KNp4O12 (space group C2/m) by r2SCAN+U → O 2p orbital occupancy per atom 4.5, VBM-referenced center of mass of the occupied O 2p partial DOS -2.70 eV